* rhombohedral Cd1 Mg1 O6 Zn4 in R3: PBE+D3(BJ) (remark: doubtful: it includes the strain energy of another functional's geometry) mixing energy relative to MgZn<sub>2</sub>O<sub>3</sub> and CdZn<sub>2</sub>O<sub>3</sub> in the R3 structure 0.848 meV/atom